When KGaTe2 (space group #140) is calculated with DFT-r2SCAN, the volume is 32.6 Å³/atom. We ran DFT-r2SCAN on Hf8Ni30Sn2C (space group #123) (no spin) and found that its energy of formation is -0.34 eV/atom. We ran DFT-r2SCAN on LiGd2SiB3O10 (space group #4) and found that its net moment is 0.00 μB/atom. When Fe6GaGe (space group #225) is calculated with DFT-r2SCAN, the shear modulus is 70 GPa and the Young's modulus is 182 GPa.